## IrSi (Pnma), zinc diffusing by the vacancy mechanism, at a Si lattice site with a paired Si vacancy, cell axes ordered b < a < c
optB86b-vdW on r²SCAN geometries results
remark: the same calculation in r2SCAN missed its lab check
Q at fixed vacancy concentration: 0.77 eV